vdW-DF gives the (0 0 1) BaTiO3 surface [P2_1/m] (12.6 Å film) a CBM depth below vacuum of 1.08 eV. In experiments on BaTiO3 (phase not stated), the electron affinity is 3.82 eV (conduction band minimum relative to vacuum).
hybrid DFT (HSE06) predicts that the (11-20) surface of Sr2YSbO6 [R-3] (5.9 Å film) has a CBM depth below vacuum of 2.28 eV.